DFT results

Formula, System, Theory, Remark, "log10 of the site-normalised net rate (s⁻¹) at 250 °C, parallel reactions not considered", "log10 of the site-normalised net rate (s⁻¹) at 400 °C, parallel reactions not considered", "log10 of the site-normalised net rate (s⁻¹) at 550 °C, parallel reactions not considered"
bare Mo(110), "reaction MoF6 → MoF4* + F* + F* at a full inhibitor layer of (dimethylamino)trimethylsilane (bound by SiMe3(NMe2) → SiC5H14N* + ½ H2; 2.0 per nm²), 1.54 nm² cell, gas at 10 Pa", transition-state theory on r²SCAN+rVV10, "not checked against measurements; other bonds change too; the inhibitors move aside, over an unknown barrier; with estimated vibrations", 4.2, 4.1, 4.1